First-principles data

InGaZnO$_4$ in the amorphous state, Zn atom (bonded to 4 O; 3.79 Å from the defect) at interstitial H (charge -1; as H on metal; nearest metals Zn at 1.7 Å, Zn at 1.8 Å, In at 2.2 Å, Zn at 2.5 Å and In at 3.2 Å) by DFT (r2SCAN) (remark: not checked against measurements; a learned potential made the glass; usually not the lowest form at this charge; without the cell's charged background, about 0.2 eV higher per unit of positive charge; with the core hole its sign may differ) → initial-state Zn 1s binding-energy shift (relative to its element's mean in the defect-free film) 0.09 eV, initial-state Zn 1s binding-energy shift (relative to the same atom without the defect) -0.11 eV